Crystal & Space group & Case & Method & Remark & γ$_{surf}$ [J/m2] \\
\hline
Ca$_3$In$_3$Sn$_2$ (001) surface & Cmcm & 16.3 Å thick film & DFT (r2SCAN) & - & 0.52 \\
Rb$_2$LiCrBr$_6$ (10$\bar{1}$0) surface & P$\bar{3}$m1 & 12.6 Å thick film & MS1 & doubtful: it includes the strain energy of another functional's geometry & 0.09 \\
InAl4As3Sb2 & C2 & (100) surface, 18.8 Å film & DFT-PBEsol & - & 1.06 \\
MoPt3Pd3 & P63/m & (0001) surface, 9.0 Å film & hybrid DFT (HSE06) & doubtful: it includes the strain energy of another functional's geometry & 1.76 \\
Y$_5$InTe$_4$ (100) surface & I4/m & 9.6 Å thick film & HISS & doubtful: it includes the strain energy of another functional's geometry & 0.80 \\
SrScCuTe$_3$ (110) surface & Cmcm & 12.1 Å thick film & r2SCAN+rVV10 & - & 0.68 \\
Ca$_2$Zn$_3$Ge (110) surface & Pmc2$_1$ & 11.4 Å thick film & hybrid DFT (HSE06) & doubtful: it includes the strain energy of another functional's geometry & 1.09 \\
Ru$_2$IrO$_6$ (0001) surface & P$\bar{3}$m1 & 8.2 Å thick film & DFT-PBEsol & - & 1.23 \\
ordered AlP$_{0.8}$As$_{0.2}$ (010) surface & Cm & 7.8 Å thick film & DFT (LDA) & doubtful: it includes the strain energy of another functional's geometry & 1.02 \\
In$_2$SnTeO$_8$ (100) surface & Cmmm & 10.0 Å thick film & r2SCAN+D3(BJ)-ATM & - & 2.40 \\
K$_2$HOCl (010) surface & P2$_1$/m & 8.3 Å thick film & WC & doubtful: it includes the strain energy of another functional's geometry & 0.31 \\
Au3InSb2 & I4/mmm & (110) surface, 11.2 Å film & vdW-DF & doubtful: it includes the strain energy of another functional's geometry & 0.35 \\
MoNi$_2$Cu (110) surface & P4/mmm & 7.3 Å thick film & DFT-PBEsol & - & 2.63 \\
Ir3ZnGa2 & P4/mmm & (110) surface, 6.4 Å film & DFT (r2SCAN) & - & 1.84 \\
RbNa$_2$Bi (010) surface & Pmmn & 10.8 Å thick film & vdW-DF & doubtful: it includes the strain energy of another functional's geometry & 0.35 \\
Co$_3$Ni (0001) surface & P6$_3$/mmc & 7.9 Å thick film & hybrid DFT (HSE06) & doubtful: it includes the strain energy of another functional's geometry & 1.48 \\
FrK$_2$As (110) surface & Fm$\bar{3}$m & 5.9 Å thick film & hybrid DFT (HSE06) & doubtful: it includes the strain energy of another functional's geometry & 0.13 \\
YZr$_3$ (0001) surface & P6$_3$/mmc & 10.4 Å thick film & PET-OMat-S (machine-learned potential) & - & 1.32 \\
Ru$_4$Ni$_3$ (100) surface & C2/m & 8.5 Å thick film & DFT-PBEsol & - & 3.16 \\
Ca$_2$PdAl$_3$ (10$\bar{1}$0) surface & P6$_3$/mmc & 9.7 Å thick film & DFT-PBEsol & - & 0.95 \\
Ni$_3$Fe (0001) surface & P6$_3$/mmc & 4.0 Å thick film & r2SCAN+rVV10 & - & 2.49 \\
LiNbO3-type MgTiO3 & R3c & (11-20) surface, 5.1 Å film & DFT (r2SCAN) & - & 1.41 \\
La3Ni & Pnma & (100) surface, 7.0 Å film & DFT-PBEsol & - & 0.98 \\
RhPd$_2$In$_6$ (11$\bar{2}$0) surface & P$\bar{3}$m1 & 8.9 Å thick film & PET-MAD-S 1.6 (machine-learned potential) & - & 0.96 \\